r²SCAN gives Ag2Cr2TiS6 (P-31m) a field gradient Vzz (Ti) of -0.029 ×10²¹ V/m², a field gradient's asymmetry (Ti) of 0.00, a quadrupole coupling size (Ti) of 0.175 MHz and a highest NQR line (Ti) of 0.038 MHz.
r2SCAN + SOC gives holes in Sc₂In₄O₉ (P3̄c1) a highest power factor over relaxation time (300 K) of 12 ×10¹⁰ W/(m K² s), a highest power factor over relaxation time (600 K) of 21 ×10¹⁰ W/(m K² s) and a highest power factor over relaxation time (900 K) of 23 ×10¹⁰ W/(m K² s).
r²SCAN predicts that the 193Ir Mössbauer spectrum of Ba₂Rh₃IrSn₄ (P4̄m2) has a quadrupole splitting (Ir) of 0.97 mm/s, a field gradient Vzz (Ir) of 6.30 ×10²¹ V/m² and a field gradient's asymmetry (Ir) of 0.00.
r²SCAN predicts that VFeSb (P3̄m1) has a shear modulus of 47.4 GPa, a Young's modulus of 123 GPa, a Poisson ratio of 0.30, a density of 7.83 g/cm³, a hydrostatic bulk modulus of 89.0 GPa and a universal anisotropy index of 2.2.
HSE gives NaFeVS₃ (P2₁/m) a calculated least direct gap of 1.65 eV.
r²SCAN gives Ba₈RhAu₄ (R3̄m) a field gradient Vzz (Rh) of -0.56 ×10²¹ V/m² and a field gradient's asymmetry (Rh) of 0.00.
r²SCAN predicts that the 193Ir Mössbauer spectrum of YRhIr₂B (P4/mmm) has a quadrupole splitting (Ir) of -2.34 mm/s, a field gradient Vzz (Ir) of -14.8 ×10²¹ V/m² and a field gradient's asymmetry (Ir) of 0.35.
r²SCAN predicts that Lu2Ir2O7 (Fd-3m) has a field gradient Vzz (Ir) of -9.46 ×10²¹ V/m² and a field gradient's asymmetry (Ir) of 0.00.
r2SCAN+rVV10 gives MgHgI₂ (R3̄m) a quadrupole coupling size (Hg) of 6.55 MHz and a highest NQR line (Hg) of 3.28 MHz.
r2SCAN + SOC gives K₃Tl₃VBr₈ (R3̄m) a magnetic anisotropy energy of -0.024 meV per magnetic atom.
r²SCAN predicts that CuAlOTe (P4/nmm) has a nearest neighbours (Al–O) of 1.95 Å, a nearest neighbours (Cu–Cu) of 2.54 Å and a nearest neighbours (Cu–Te) of 2.61 Å.
r²SCAN predicts that CaHfZn (P4/nmm) has a plasma frequency of 3.26 eV, a rms Fermi velocity of 3.84 ×10⁵ m/s, a resistivity times mean free path of 19.4 ×10⁻¹⁶ Ω m², a lowest plasma frequency of 1.11 eV, a highest plasma frequency of 3.92 eV and a resistivity times mean free path along best axis of 13.6 ×10⁻¹⁶ Ω m².
r2SCAN with HSE06 band edges predicts that Li on Ti's site in Li2Ti6O13 (C2/m) (site 4i at 0.23 0 0.77, in the growth that favours it most) has a formation energy with Fermi level at valence band top (charge +3) of 0.56 eV.
r2SCAN with HSE06 band edges predicts that Ba on Hf's site in Ba3HfF10 (Cmcm) (in the growth that favours it most) has a formation energy with Fermi level in mid gap of -1.14 eV.
r2SCAN + SOC predicts that MnNi₂AgN (P4/mmm) has an orbital moments (spins along c, Mn) of 0.004 μB and an orbital moments (spins along a, Mn) of 0.006 μB.
HSE06 + SOC gives HfP2 (Pnma) a undoped Seebeck coefficient (900 K) of 1 μV/K.